{"compound": "Si2BO4N", "space_group": "P6_3/m, no. 176", "method": "r2SCAN+rVV10", "volume [Å³/atom]": 16.5}
{"compound": "Ca2MgTe3", "space_group": "P-3m1, no. 164", "system": "(01-11)-oriented surface", "method": "r2SCAN+rVV10", "surface energy [J/m2]": 0.57}
{"compound": "TiVAl4B12", "space_group": "P6mm, no. 183", "method": "DFT (r2SCAN)", "net moment [μB/atom]": 0.00}
{"compound": "TlTaS3", "space_group": "Pnma", "method": "r2SCAN+rVV10", "shear modulus [GPa]": 20, "Young's modulus [GPa]": 52}
{"compound": "CuTaWSe4", "space_group": "Pmn21", "system": "temperature: 600, bands: hse06, carriers: holes, doping: 19", "method": "strained cells' levels (r2SCAN, without spin-orbit coupling)", "holes' deformation potential [eV]": 3.1}
{"compound": "Ni4MnO5", "space_group": "I4/m, no. 87", "method": "r2SCAN+U", "shear modulus [GPa]": 98, "Young's modulus [GPa]": 252}
{"compound": "ordered Mg0.5Zn0.5Te", "space_group": "I-42d, no. 122", "system": "wavelength: 355, thickness: 2000, diameter: 80, bias: 5, gap: HSE06, bands: semilocal, shift: 0.91", "method": "a photodiode's simulation (drift-diffusion from r2SCAN+rVV10 and HSE06, with an input set by hand)", "remark": "with an input set by hand", "photodiode bandwidth [GHz]": 6.33, "quantum efficiency at 355 nm [%]": 87, "bandwidth-efficiency product [GHz]": 5.52, "saturation current density [A/cm²]": 853.9}
{"compound": "K2BiNi3O8", "space_group": "P2_1/c, no. 14", "system": "temperature: 300", "method": "Boltzmann equation in PET-OMat, on a structure that the potential relaxed and DFT didn't", "share of the lattice thermal conductivity that is tunnelling between modes at 300 K by the Boltzmann equation in a learned potential [%]": 31.00, "share of the heat-carrying phonons' scattering that is by four-phonon collisions at 300 K by the Boltzmann equation in a learned potential [%]": 9.0, "free path beyond which half of the heat is carried at 300 K by the Boltzmann equation in a learned potential [nm]": 5.8, "lattice thermal conductivity along a at 300 K by the Boltzmann equation in a learned potential [W/(m K)]": 1.65, "lattice thermal conductivity along b at 300 K by the Boltzmann equation in a learned potential [W/(m K)]": 0.40, "lattice thermal conductivity along c at 300 K by the Boltzmann equation in a learned potential [W/(m K)]": 1.65}